{"formula": "Zn4ZrSc5", "sg": "No. 123", "xc": "r2SCAN", "G [GPa]": 49.1, "elastic modulus (E) [GPa]": 122, "lateral contraction ratio ν": 0.24, "theoretical density [g/cm^3]": 4.89, "K [GPa]": 79.8, "universal anisotropy index A^U": 0.95}